Within SCAN+rVV10, Lu₄S₃O₄ in #38 is found to have a calculated E_g^dir of 2.240 eV.
cadmium silicon phosphide chalcopyrite (uniaxial [110] strain of +3.6%) was studied in HSE06 hybrid DFT, where its calculated E_g^dir equals 1.756 eV. When unstrained CdSiP2 (chalcopyrite, I-42d) is measured, the smallest direct gap is 2.75 eV (300 K, A, B, C transitions unresolved, electroreflectance).
Li₂HgSiTe₄ in #121 was studied in HSE06 hybrid DFT, where its calculated E_g^dir equals 1.612 eV.
chalcopyrite-type zinc silicon phosphide (uniaxial [110] strain of -3%) was studied in HSE12s, where its calculated E_g^dir equals 1.963 eV, its strain energy equals 8.291 meV atom⁻¹ and its tension-positive uniaxial stress equals -4.700 GPa. As measured, unstrained ZnSiP2 (chalcopyrite, I-42d) has a smallest direct gap of 2.98 eV (A transition, pseudodirect material).